rVV10 gives tetragonal zirconium niobium telluride (Zr2NbTe2) [#139] a density of states within about 0.2 eV of the Fermi level of 0.553 states/eV per atom, a shear modulus (Hill average) of 32.14 GPa, a Young's modulus (Hill average) of 80.26 GPa, an elastic constant C11 of 144.9 GPa, an elastic constant C12 of 78.66 GPa and an elastic constant C13 of 17.03 GPa. WC gives trigonal calcium tin sulfide (CaSn2S3) [#164] (remark: doubtful: it includes the strain energy of another functional's geometry) a formation energy of -1.02 eV/atom. r2SCAN+D4 gives trigonal InAl3B2Sb6 [#156] a formation energy of 0.15 eV/atom. HSE06 hybrid DFT gives tetragonal La-Y-Sn compound LaY2Sn [#123] (remark: doubtful: it includes the strain energy of another functional's geometry) a formation energy of -0.36 eV/atom.